DFT results

potassium protactinium neptunium selenide (K2PaNpSe4) (P2/m) / r2SCAN+rVV10 / N_6d(E_F) of Pa in states/(eV·Pa atom) 0.41 / N_5f(E_F) of Pa in states/(eV·Pa atom) 1.19 / N_6d(E_F) of Np in states/(eV·Np atom) 0.42 / N_5f(E_F) of Np in states/(eV·Np atom) 0.25 / N_4p(E_F) of Se in states/(eV·Se atom) 0.041
Ta2NiSe5 (Cmcm), electrons / r2SCAN + spin-orbit coupling (remark: The undoped crystal's own electrons and holes change the coefficient by 10 μV/K or more up to 10²⁰ per cm³ at 300 K, up to 10²¹ at 600 K and up to 10²¹ at 900 K, and the second set's often at heavier doping and lower temperature too. Those values hang on the overlap, and on giving electrons and holes the same relaxation time. r2SCAN can close a real gap) / 300 K Seebeck coefficient when doped to 1e+18 carriers per cubic centimeter -2 μV K⁻¹ / 300 K Seebeck coefficient when doped to 1e+19 carriers per cubic centimeter -4 μV K⁻¹
LiB(OH)4 (Pbca), T/K = 300 / DFT (r2SCAN) / heat-capacity-weighted relative anharmonic linewidth (% of phonon frequency) 2.5
Fe5Rh2Pt intermetallic (I4/mmm) / r2SCAN + spin-orbit coupling / MAE/V -1.64 MJ/m³ / magnetocrystalline anisotropy energy -0.22 meV per magnetic atom